DFT results

When the band of the umbrella of CH3 bonded to Si (3 modes per cell) at the reacting site before the step O-SiMe3* + [AlMe2(OiPr)]2 → O-Al2Me3(OiPr)2* + SiMe4 (earlier: SiMe3(NMe2) binds at O-H and loses NMe2 as HNMe2) on SiO2(101) (α-cristobalite, 4.9 single silanols/nm²) (1.6 nm² supercell) is calculated with GGA-PBEsol (remark: such values missed their lab check in r2SCAN+rVV10), the harmonic wavenumber (intensity-weighted mean) is 1216 cm-1.

We ran r2SCAN molecular dynamics on the recoil ejection of HfF2 from the surface of fluorinated monoclinic HfO2(001) with a bridging-F coverage of 7.6 nm⁻² (outward-normal kick to the whole HfF2 group incl. shared ligands, 4 Hf-O and 2 F-Hf bonds to the surface, Hf 1.13 Å below the highest atom, 1.06 nm² cell, 0 K, one trajectory, 15.49 eV recoil, departing fragment = kicked atoms plus ligands that stayed on them, minus any that broke away) (remark: may be off, as the trajectory didn't conserve energy well) and found that its kinetic energy of the departing fragment along the normal (at 15.17 fs) is 12.99 eV, its kinetic energy of the departing fragment along the normal (at 31.34 fs) is 9.92 eV, its kinetic energy of the departing fragment along the normal (at 49.08 fs) is 7.64 eV, its kinetic energy of the departing fragment along the normal (at 70.08 fs) is 5.34 eV, its kinetic energy of the departing fragment along the normal (at 94.08 fs) is 3.01 eV and its kinetic energy of the departing fragment along the normal (at 127.39 fs) is 2.06 eV.

When Cl at the O position paired with an Al vacancy in α-Al2O3 [R-3c, #167] (lowest-energy structure taken separately for each charge) is calculated with HSE (remark: the spin is unsure; not checked against measurements), the relaxation volume (charge 0) is 8.7 Å³, the slope of the formation energy with tensile biaxial strain in the (001) plane (charge 0) is -243 meV/%, the slope of the formation energy with tensile strain under uniaxial stress along [100] (charge 0, minimum over orientations) is -170 meV/% and the slope of the formation energy with tensile strain under uniaxial stress along [100] (charge 0, maximum over orientations) is 21 meV/%.